Simulation summary

We ran PBEsol+D3(BJ) on Ga3AlPAs3 in Amm2 (+1.5% biaxial strain in the (001) plane, other dimensions held) and found that its lowest optical-branch frequency at the BZ center (negative for an imaginary mode) is 58.91 1/cm.